| formula | space group | method | maximum longitudinal piezoelectric stress coefficient [C/m²] | maximum longitudinal piezoelectric coefficient d33 [pC/N] | maximum piezoelectric voltage constant g33 [mV m/N] | largest shear piezoelectric strain constant [pC/N] | hydrostatic charge constant (dh) [pC/N] | maximum electromechanical coupling coefficient k_t² [%] |
|---|---|---|---|---|---|---|---|---|
| K5Ti3O6F5 | P21 | r2SCAN+rVV10 | 2.46 | 45.3 | 162.9 | 106.8 | 10.8 | 27.6 |